Calculated properties

rocksalt yttrium arsenide (Fm-3m, No. 225); DFT (PBE); density of states N(E) averaged over approximately EF ± 0.2 eV 0.111 states/eV per atom; polycrystalline shear modulus in the Voigt-Reuss-Hill approximation 50.93 GPa; Young's modulus (Voigt–Reuss–Hill average) 125.0 GPa; c11 179.2 GPa; c12 25.00 GPa; c44 38.35 GPa